Task: estimate the HSE06 hybrid DFT result for neutral copper at an interstitial site in Sn2Cd2K3Rb (space group Pm) (32-atom cell).
Answer: calculated E_gap (HOMO-LUMO) 0.000 eV